{"compound": "C14 Laves phase Os2Lu", "system": "r2SCAN-relaxed structure", "method": "HSE06", "Fermi velocity averaged over the Fermi surface [×10⁵ m/s]": 3.72}
{"compound": "indium zinc oxide (amorphous, 1 In per 1 Zn)", "system": "In atom (with a share of the trapped electrons; neighbours O at 2.16, 2.21 and 2.26 Å; nearest metal Zn at 2.74 Å; 2.02 Å from the defect) at an O vacancy (charge 0; the missing O was bonded to 3 In and 1 Zn; nearest metals Zn at 1.8 Å, In at 2.0 Å, In at 2.5 Å, In at 2.7 Å and Zn at 2.8 Å)", "method": "r²SCAN", "remark": "not checked against measurements; a learned potential made the glass; with the core hole its sign may differ", "initial-state In 1s core-level binding energy shift relative to the In average in the defect-free film [eV]": 0.31, "ΔEB(In 1s, initial state) with respect to the same site in the defect-free cell [eV]": 0.20}
{"compound": "SiH4* on Ir(111) at an acac precoverage of 3.1 nm⁻²", "system": "1.61 nm² cell, acac: acetylacetonate", "method": "rev-vdW-DF2", "remark": "the layer has a lower arrangement that the search missed; the search may have missed a lower arrangement of the layer; a rough estimate, and no saddle", "E_pen through the adlayer (relative to the gas phase) [eV]": 0.22}
{"compound": "the reaction CH3CH2CH* → CH3CH2C* + H* on Co(0001)", "method": "harmonic transition-state theory on rev-vdW-DF2", "remark": "this method missed its lab check on barriers", "log10 of the forward rate coefficient in s⁻¹ at 200 °C": 12.9, "log10 of the forward rate coefficient in s⁻¹ at 300 °C": 13.0, "log10 of the forward rate coefficient in s⁻¹ at 400 °C": 13.0, "300 °C reverse rate constant per site at unit coverages, log10(k/s⁻¹)": 7.4}
{"compound": "gas-phase reaction Al(CH3)I2 → AlI + CH3I", "method": "transition-state theory on r2SCAN-D4//PBE0-D3(BJ) with Lindemann falloff", "remark": "the same calculation in ωB97M-V missed its lab check on main-group rates; the program warned about an electronic state", "log10(k_uni/s⁻¹) at 300 °C, 100 Pa N2 buffer gas": -19.7}
{"compound": "diamond cubic Si", "space_group": "Fd-3m", "system": "vacancy of Si next to interstitial F, charge 0, spin 1/2, about Cs symmetry, nucleus: Si with 4 Si at 2.35 to 2.36 Å, 3.74 Å from the atom with the most spin, mean of 2 alike", "method": "HSE06", "net spin within the atom's Voronoi cell [electrons]": 0.033, "spin-up minus spin-down s occupation in the atom's PAW sphere [electrons]": 0.004, "integrated p spin density inside the atomic PAW sphere [electrons]": 0.010, "d-orbital spin population in the atom's PAW sphere [electrons]": 0.002}
{"compound": "Si dangling bond bonded to two C atoms and one N atom near the interface between nitrided SiO2 and 4H-SiC(11-20)", "system": "0.6 Å into the 4H-SiC from interface 1, total charge +1, reaction: Si-H + H on an anion → bare Si + H2", "method": "HSE06", "remark": "one path at one site in one model; this method missed its lab check", "Ea,fwd [eV]": 2.12, "back-reaction barrier, Eb,rev [eV]": 0.39, "reaction energy, ΔE [eV]": 1.72}
{"compound": "elementary step CHCHCHCHCHCHCCH* + O* → CHCHCHCHCHCHCC* + OH* on Cu(111)", "method": "rev-vdW-DF2", "remark": "close to its periodic image, so may depend on the cell's size", "breaking C-H bond distance at the TS [Å]": 1.32, "H-O bond length in the transition state (forming bond) [Å]": 1.34, "magnitude of the TS imaginary frequency with the slab atoms held fixed [cm-1]": 1354, "net adsorbate charge at the transition state from Bader analysis [e]": -1.69, "zero-point energy correction to the forward activation energy [eV]": -0.14}
{"compound": "amorphous In-Ga oxide (In:Ga = 1:1)", "system": "In atom (neighbours O at 2.03, 2.07 and 2.08 Å; nearest metal Ga at 2.93 Å; 1.49 Å from the defect) with the most spin in its sphere at an O vacancy (charge +1; the missing O was bonded to 1 In and 2 Ga; nearest metals In at 1.5 Å, Ga at 1.8 Å, Ga at 3.5 Å, Ga at 3.5 Å and In at 3.5 Å)", "method": "r²SCAN", "remark": "a learned potential made the glass; this form is never the stable one in HSE06", "s-like net spin within the atom's PAW radius [electrons]": 0.076, "p component of the local spin magnetization in the PAW sphere [electrons]": 0.089, "d-orbital spin population in the atom's PAW sphere [electrons]": 0.011}
{"compound": "Al2O3", "space_group": "R-3c", "system": "corundum-type structure, in compression along [10-10], other stresses relaxed", "method": "r²SCAN", "remark": "past the first instability in r2SCAN", "volumetric strain (expansion positive) under 20% compressive strain [%]": -11.4, "volumetric strain (expansion positive) under 22% compressive strain [%]": -12.6, "volumetric strain (expansion positive) under 24% compressive strain [%]": -13.9, "volumetric strain (expansion positive) under 25% compressive strain [%]": -14.5, "volumetric strain (expansion positive) under 25.5% compressive strain [%]": -14.3}
{"compound": "bare WC(0001), ending in W", "system": "reaction SiMe3(NMe2) → C5H14NSi* + H* (by C-H scission; SiMe3(NMe2) = (dimethylamino)trimethylsilane), surface cell area 0.88 nm²", "method": "r2SCAN+rVV10", "Bader charge on the reacting W atom in the transition state [e]": 0.95, "Bader charge on the reacting C atom in the transition state [e]": -1.05, "Bader charge on the reacting H atom in the transition state [e]": -0.14}
{"compound": "hydrolytic cleavage of the Si–N bond of Si(NH2)2-NH in the cyclic silicon nitride cluster Si(NH2)2NH(SiH2NH) by aqueous acid (H3O⁺)", "system": "explicit solvation by 3 further H2O, 1 mol dm⁻³ etchant, associative mechanism as an alternative to the lowest route found", "method": "DLPNO-CCSD(T)/CBS//B3LYP-D4 plus ωB97M-V/SMD solvation", "remark": "this method missed its lab check; ωB97M-V's Si-N barriers are far below those from measured etch rates", "Gibbs free energy of activation ΔG‡ at 25 °C for the greatest climb from the reactants or any previously reached minimum [kJ/mol]": 27.9}
{"compound": "3-layer stack of BN in Ab Bc Cb stacking", "system": "registry given bottom first, anions in caps", "method": "HSE06 on r2SCAN+rVV10 geometries", "remark": "not checked against measurements", "mean on-site electrostatic potential of layer 2 with respect to that of layer 1 (layers labeled from the bottom) [mV]": 130.2, "mean on-site electrostatic potential of layer 3 with respect to that of layer 2 (layers labeled from the bottom) [mV]": -17.4}
{"compound": "GaN (wurtzite), Mg content 6.25% and W content 2.08% of cation sites", "system": "fully relaxed, single Ga44Mg3WN48 SQS, single domain", "method": "GGA-PBEsol", "remark": "not checked against measurements", "C11 [GPa]": 322, "C12 [GPa]": 125, "C13 [GPa]": 93, "C33 [GPa]": 343, "C44 [GPa]": 85}
{"compound": "Pd4Nb5P4", "space_group": "I4/m", "system": "r2SCAN-relaxed structure", "method": "r2SCAN + SOC", "Fermi velocity averaged over the Fermi surface [×10⁵ m/s]": 3.21}
{"compound": "amorphous MoO3 (a proxy for native Mo oxide) versus amorphous SiO2 at OH coverages of 4.1 and 4.1 nm⁻² respectively", "system": "initial uptake of HfCl4 after the inhibitor trimethoxy(propyl)silane (100 Pa; a full layer wherever it stays), precursor supplied at 10 Pa", "method": "transition-state theory on HSE06-D3(BJ)//r2SCAN+rVV10 (no better than guessing on published processes)", "remark": "r2SCAN+rVV10 missed its lab check on sticking probabilities; first steps on ideal surfaces, not a film's selectivity; one patch of a glass that a learned potential made; the slab has a lower form; this approach missed its lab check on selectivity; uptake on oxidised Mo is rough", "orders of magnitude in uptake-rate ratio, oxidized Mo over SiO2, at 150 °C": -0.2, "orders of magnitude in uptake-rate ratio, oxidized Mo over SiO2, at 250 °C": -0.4, "orders of magnitude in uptake-rate ratio, oxidized Mo over SiO2, at 350 °C": -0.7}
{"compound": "ZnGaInO4", "space_group": "P2/m", "system": "nitrogen-on-oxygen substitution paired with a fluorine-on-oxygen substitution (N(O)–F(O)), Ga and Zn ordered in rows, charge +1, spin 1/2, on the O site with 2 Ga and 2 Zn at a mean 2.03 Å and the O site with 3 In and 1 Zn at a mean 2.12 Å, about Cs symmetry, nucleus: Ga with 4 O at 1.87 to 2.21 Å and 1 N at 1.92 Å, 1.92 Å from the atom with the most spin, mean of 2 alike", "method": "PBEsol on HSE06 geometries", "nuclear quadrupole coupling constant (NQCC) of gallium-69 [MHz]": 20.5, "net spin within the atom's Voronoi cell [electrons]": -0.006}
{"compound": "H-terminated Si0.5Ge0.5(100)-(2×1) (one H per dimer atom)", "system": "surface Si atom (bonded to Si and 2 Ge, and to Ru of the adsorbate; 0.2 Å above the adsorbate-free surface's top heavy atom) beside reacted (benzene)(1,3-cyclohexadiene)ruthenium (turned into C12H15Ru (with H from the slab, on Si)), adsorbed at a surface density of 0.82 × 10¹⁴ per cm²", "method": "PBEsol ΔSCF on r2SCAN+rVV10 geometries", "remark": "its lab check passed, but had no case like this; one random arrangement of the alloy; other products may be lower", "Si 2p3/2 core-electron binding energy (CEBE) from the adsorbate-free substrate's vacuum level on a scale anchored to one measured line [eV]": 104.22, "XPS chemical shift of Si 2p3/2 from the substrate component [eV]": 0.14}
{"compound": "the hcp Ru(0001) / 1 atomic plane of bcc Ta(110) / hcp Ru(0001) junction", "system": "listed from the bottom up, matched at 11:9:11 surface cells, strained by up to 0.1%, each crystal's close-packed rows turned from the last one's by 5° then 5°", "method": "RPBE", "remark": "the same calculation in r2SCAN missed its lab check; an idealized interface", "Wad (Ta/upper Ru) [J/m^2]": 4.69}
{"compound": "transition state for the gas-phase protolysis reaction SiH2Cl2 + H2O2 → SiH2ClOOH + HCl", "system": "S = 0 pathway", "method": "ωB97X-D3(BJ)", "H···Cl separation in the nascent bond [Å]": 1.66, "Mayer bond index for the forming H-Cl bond": 0.41}
{"compound": "the gas-phase ion-pair formation e⁻ + GaH2 → GaH⁺ + H⁻ + e⁻", "method": "r2SCAN-D4//ωB97X-D3(BJ)", "remark": "not checked against measurements", "thermochemical reaction threshold ΔE(0 K) [eV]": 9.51}
{"compound": "hexagonal GaN", "system": "strontium-on-gallium substitution (Sr(Ga)), net spin moment: 2 μB for charge +1, 1 μB for charge 0", "method": "HISS", "remark": "this method missed its lab check", "ε(+1/0) − Ev [eV]": 0.65, "Ec − ε(+1/0) [eV]": 3.41}
{"compound": "CH3NC(CH3)NCH2 adsorbed on Al/Ni-terminated NiAl(110)", "method": "RPBE//rev-vdW-DF2", "remark": "the same calculation in rev-vdW-DF2 missed its lab check", "adsorption energy ΔE_ads (exothermic negative) [eV]": -0.96, "E_form (ref. CH4(g), NH3(g), H2(g)) [eV]": 5.82}
{"compound": "reaction chd* → cyclo[CH2CHCHCHCHCH]* + H* on Si-terminated C54-TiSi2(111)", "system": "chd: 1,3-cyclohexadiene", "method": "optB88-vdW//rev-vdW-DF2", "remark": "the same calculation in rev-vdW-DF2 missed its lab check", "activation energy from the adsorbed reactant [eV]": 0.79, "Ea,app (from the gas-phase reactant) [eV]": -0.10}